First-principles data

ordered Cr2FeAl0.5Ga0.5 (Pmmn), (010) plane strained biaxially by -3% by HSE => calculated band gap 0.00 eV
ZnMnS2 (P3m1), AFM stacking of FM (10-11) layers by HSE => calculated band gap 3.19 eV